First-principles data

Formula, Symmetry, System, Theory, Remark, Result
Tl, P63/mmc, r2SCAN structure, r²SCAN, -, G/A (ballistic) across (0001) 0.791 ×10¹⁵ S/m²; G/A (ballistic) across (10-10) 0.603 ×10¹⁵ S/m²; G/A (ballistic) across (11-20) 0.571 ×10¹⁵ S/m²; G/A (ballistic) across (10-11) 0.657 ×10¹⁵ S/m²
Rh6Sn4B, P63/mmc, r2SCAN-optimized geometry, LAK, -, G/A (ballistic) across (0001) 0.283 ×10¹⁵ S/m²; G/A (ballistic) across (10-10) 0.174 ×10¹⁵ S/m²; G/A (ballistic) across (11-20) 0.174 ×10¹⁵ S/m²; G/A (ballistic) across (10-11) 0.186 ×10¹⁵ S/m²
LaPd2Ga3, P6/mmm, r2SCAN structure, GGA-PBEsol, -, G/A (ballistic) across (0001) 0.446 ×10¹⁵ S/m²; G/A (ballistic) across (10-10) 0.637 ×10¹⁵ S/m²; G/A (ballistic) across (11-20) 0.653 ×10¹⁵ S/m²; G/A (ballistic) across (10-11) 0.605 ×10¹⁵ S/m²
NiCuSb2, P-3m1, r2SCAN-optimized geometry, HSE06, -, G/A (ballistic) across (0001) 0.531 ×10¹⁵ S/m²; G/A (ballistic) across (10-10) 0.680 ×10¹⁵ S/m²; G/A (ballistic) across (11-20) 0.690 ×10¹⁵ S/m²; G/A (ballistic) across (10-11) 0.624 ×10¹⁵ S/m²
L12 NbRh3, -, r2SCAN-optimized geometry, r²SCAN, -, G/A (ballistic) across (001) 0.811 ×10¹⁵ S/m²; G/A (ballistic) across (110) 0.780 ×10¹⁵ S/m²; G/A (ballistic) across (111) 0.789 ×10¹⁵ S/m²
IrGe, Pnma, "r2SCAN-relaxed structure, b < a < c", HSE06, -, G/A (ballistic) across (001) 0.628 ×10¹⁵ S/m²; G/A (ballistic) across (100) 0.464 ×10¹⁵ S/m²; G/A (ballistic) across (010) 0.797 ×10¹⁵ S/m²; G/A (ballistic) across (110) 0.737 ×10¹⁵ S/m²; G/A (ballistic) across (101) 0.509 ×10¹⁵ S/m²; G/A (ballistic) across (011) 0.792 ×10¹⁵ S/m²
YAu3, Pmmn, "r2SCAN structure, axes a < c < b", r2SCAN with spin–orbit coupling, -, G/A (ballistic) across (001) 0.355 ×10¹⁵ S/m²; G/A (ballistic) across (100) 0.443 ×10¹⁵ S/m²; G/A (ballistic) across (010) 0.472 ×10¹⁵ S/m²; G/A (ballistic) across (110) 0.460 ×10¹⁵ S/m²; G/A (ballistic) across (101) 0.424 ×10¹⁵ S/m²; G/A (ballistic) across (011) 0.432 ×10¹⁵ S/m²
Nb4V2Si5, Ibam, "r2SCAN structure, axes c < a < b", r²SCAN, -, G/A (ballistic) across (111) 0.420 ×10¹⁵ S/m²
CaZn5, P6/mmm, r2SCAN-optimized geometry, GGA-PBEsol, -, G/A (ballistic) across (0001) 0.586 ×10¹⁵ S/m²; G/A (ballistic) across (10-10) 0.573 ×10¹⁵ S/m²; G/A (ballistic) across (11-20) 0.602 ×10¹⁵ S/m²; G/A (ballistic) across (10-11) 0.669 ×10¹⁵ S/m²
Pt5InAs, P4/mmm, r2SCAN-optimized geometry, LAK, -, G/A (ballistic) across (001) 0.211 ×10¹⁵ S/m²; G/A (ballistic) across (100) 0.168 ×10¹⁵ S/m²; G/A (ballistic) across (110) 0.172 ×10¹⁵ S/m²; G/A (ballistic) across (101) 0.182 ×10¹⁵ S/m²; G/A (ballistic) across (111) 0.177 ×10¹⁵ S/m²
SrGaSn, P63/mmc, r2SCAN structure, GGA-PBEsol, -, G/A (ballistic) across (0001) 0.158 ×10¹⁵ S/m²; G/A (ballistic) across (10-10) 0.108 ×10¹⁵ S/m²; G/A (ballistic) across (11-20) 0.108 ×10¹⁵ S/m²; G/A (ballistic) across (10-11) 0.113 ×10¹⁵ S/m²
Cu9S5, R-3m, r2SCAN-optimized geometry, GGA-PBEsol, -, G/A (ballistic) across (0001) 0.161 ×10¹⁵ S/m²; G/A (ballistic) across (10-10) 0.288 ×10¹⁵ S/m²; G/A (ballistic) across (11-20) 0.283 ×10¹⁵ S/m²; G/A (ballistic) across (10-11) 0.286 ×10¹⁵ S/m²
YB2C2, P4/mbm, r2SCAN-optimized geometry, GGA-PBEsol, -, G/A (ballistic) across (001) 0.555 ×10¹⁵ S/m²; G/A (ballistic) across (100) 0.500 ×10¹⁵ S/m²; G/A (ballistic) across (110) 0.503 ×10¹⁵ S/m²; G/A (ballistic) across (101) 0.514 ×10¹⁵ S/m²; G/A (ballistic) across (111) 0.516 ×10¹⁵ S/m²
Y5Ge3, P63/mcm, r2SCAN structure, r2SCAN with spin–orbit coupling, -, G/A (ballistic) across (0001) 0.199 ×10¹⁵ S/m²; G/A (ballistic) across (10-10) 0.150 ×10¹⁵ S/m²; G/A (ballistic) across (11-20) 0.150 ×10¹⁵ S/m²; G/A (ballistic) across (10-11) 0.188 ×10¹⁵ S/m²
β-Sr2GeN2, -, "structure optimized with r2SCAN, axes chosen so that c > b > a", r2SCAN with spin–orbit coupling, "its Fermi surface is small, so slight doping could change this greatly", G/A (ballistic) across (111) 0.0304 ×10¹⁵ S/m²
MgAlSi, Pnma, -, RPBE, not checked against measurements, G/A (ballistic) across (001) 0.580 ×10¹⁵ S/m²; G/A (ballistic) across (100) 0.311 ×10¹⁵ S/m²; G/A (ballistic) across (010) 0.672 ×10¹⁵ S/m²; G/A (ballistic) across (110) 0.599 ×10¹⁵ S/m²; G/A (ballistic) across (101) 0.436 ×10¹⁵ S/m²; G/A (ballistic) across (011) 0.641 ×10¹⁵ S/m²
Heusler Ni2ZrIn, Fm-3m, r2SCAN structure, r2SCAN with spin–orbit coupling, -, G/A (ballistic) across (001) 0.642 ×10¹⁵ S/m²; G/A (ballistic) across (110) 0.697 ×10¹⁵ S/m²; G/A (ballistic) across (111) 0.748 ×10¹⁵ S/m²
YCu4In, F-43m, r2SCAN-optimized geometry, r2SCAN with spin–orbit coupling, "its Fermi surface is small, so slight doping could change this greatly", G/A (ballistic) across (001) 0.0278 ×10¹⁵ S/m²; G/A (ballistic) across (110) 0.0291 ×10¹⁵ S/m²; G/A (ballistic) across (111) 0.0293 ×10¹⁵ S/m²
Pd3Be, Cmcm, "structure optimized with r2SCAN, axes chosen so that b > c > a", GGA-PBEsol, -, G/A (ballistic) across (111) 0.697 ×10¹⁵ S/m²
YNiSi, Pnma, "r2SCAN structure, axes b < a < c", GGA-PBEsol, -, G/A (ballistic) across (001) 0.378 ×10¹⁵ S/m²; G/A (ballistic) across (100) 0.387 ×10¹⁵ S/m²; G/A (ballistic) across (010) 0.631 ×10¹⁵ S/m²; G/A (ballistic) across (110) 0.572 ×10¹⁵ S/m²; G/A (ballistic) across (101) 0.386 ×10¹⁵ S/m²; G/A (ballistic) across (011) 0.591 ×10¹⁵ S/m²
ZrCu5, F-43m, r2SCAN structure, r²SCAN, -, G/A (ballistic) across (001) 0.642 ×10¹⁵ S/m²; G/A (ballistic) across (110) 0.676 ×10¹⁵ S/m²; G/A (ballistic) across (111) 0.659 ×10¹⁵ S/m²
Al6Re, Cmcm, -, TASK, not checked against measurements, G/A (ballistic) across (001) 0.316 ×10¹⁵ S/m²; G/A (ballistic) across (100) 0.185 ×10¹⁵ S/m²; G/A (ballistic) across (010) 0.281 ×10¹⁵ S/m²; G/A (ballistic) across (110) 0.234 ×10¹⁵ S/m²; G/A (ballistic) across (101) 0.238 ×10¹⁵ S/m²; G/A (ballistic) across (011) 0.281 ×10¹⁵ S/m²
CuAu3, Pm-3m, r2SCAN structure, GGA-PBEsol, -, G/A (ballistic) across (001) 0.682 ×10¹⁵ S/m²; G/A (ballistic) across (110) 0.715 ×10¹⁵ S/m²; G/A (ballistic) across (111) 0.696 ×10¹⁵ S/m²
B2 MgAg, Pm-3m, r2SCAN structure, GGA-PBEsol, -, G/A (ballistic) across (001) 0.798 ×10¹⁵ S/m²; G/A (ballistic) across (110) 0.805 ×10¹⁵ S/m²; G/A (ballistic) across (111) 0.855 ×10¹⁵ S/m²